With r²SCAN, we obtain for PdBr2F (Immm) a least plasma energy over polarisations of 1.85 eV, a share of sunlight that a flat surface absorbs of 50 %, a plasmonic quality −ε1/ε2 at 1550 nm of 1.94, a reflectance at 1550 nm of 45 % and a contrast of the reflectance between polarisations at 1550 nm of 74 points. With r²SCAN, we obtain for ZrYN2 (R-3m) a least plasma energy over polarisations of 6.05 eV, a share of sunlight that a flat surface absorbs of 31 %, a plasmonic quality −ε1/ε2 at 633 nm of 3.70, a reflectance at 633 nm of 81 %, a contrast of the reflectance between polarisations at 633 nm of 3 points and a ratio of the second-greatest to the greatest of the three principal plasma energies of 0.95. With r2SCAN+rVV10, we obtain for SnCa3F4 (P4/mmm) a least plasma energy over polarisations of 0.06 eV, a share of sunlight that a flat surface absorbs of 46 %, a plasmonic quality −ε1/ε2 at 633 nm of 1.05 and a reflectance at 633 nm of 64 %. With r2SCAN+rVV10, we obtain for CoTeSeBr2 (Pm) (wavelength: 1064, thickness: 10) a least plasma energy over polarisations of 0.66 eV, a width of the clear window above the lowest plasmon of 0.00 eV, a reflectance at 1064 nm of 52 %, a plasmonic quality −ε1/ε2 at 1064 nm of 0.00, a lightness L* of 66 and a redness a* of 3. Calculations on ordered Mg0.25Cd0.75Ag (R-3m) (wavelength: 633, thickness: 10) with GGA-PBEsol yield a least plasma energy over polarisations of 7.65 eV, a ratio of the second-greatest to the greatest of the three principal plasma energies of 1, a reflectance at 633 nm of 73 %, a plasmonic quality −ε1/ε2 at 633 nm of 1.04, a lightness L* of 89 and a redness a* of 1. Calculations on ThGeSe (I4/mmm) (wavelength: 633, thickness: 10) with r2SCAN+rVV10 yield a least plasma energy over polarisations of 1.03 eV, a reflectance at 633 nm of 32 %, a plasmonic quality −ε1/ε2 at 633 nm of 0.00, a lightness L* of 65, a redness a* of -1 and a yellowness b* of -6. Calculations on YPt2Al2 (I4/mmm) (wavelength: 633, thickness: 10) with GGA-PBE yield a least plasma energy over polarisations of 5.04 eV, a reflectance at 633 nm of 67 %, a plasmonic quality −ε1/ε2 at 633 nm of 0.95, a lightness L* of 81, a redness a* of -1 and a yellowness b* of 21. Calculations on GaTa3 (Pm-3n) (wavelength: 633, thickness: 10) with r²SCAN yield a least plasma energy over polarisations of 4.86 eV, a reflectance at 633 nm of 56 %, a plasmonic quality −ε1/ε2 at 633 nm of 0.00, a lightness L* of 81, a redness a* of -3 and a yellowness b* of 2.